First-principles data

YCuOS (space group R-3m, rhombohedral) | DFT (PBEsol) | formation enthalpy -2.11 eV/atom
CaFeMnP2 (space group I-4m2, tetragonal) | MACE-MPA-0 (machine-learned potential) (remark: doubtful: it relaxed to a cell whose proportions differ from the given one's by over 8%) | formation enthalpy -0.85 eV/atom
Mg2Zr2Cd (space group I4/mmm, tetragonal) | rMS-RPBEl | formation enthalpy -0.04 eV/atom
BaCaSnF8 (space group Cm, monoclinic) | PET-MAD-S 1.6 (machine-learned potential) | formation enthalpy -3.56 eV/atom